Computed values

[OFR2] Sc5In4Sn (P4/mmm) (remark: doubtful: it includes the strain energy of another functional's geometry): formation energy = -0.51 eV per atom
[DFT (r2SCAN)] Mg3VCo4 (R-3m): formation energy = 0.17 eV per atom